Nb<sub>2</sub>Ru<sub>5</sub>GaSi<sub>2</sub> (space group No. 127) by r²SCAN -> R(450 nm) 51 %, R(550 nm) 49 %, R(633 nm) 54 %, R(650 nm) 54 %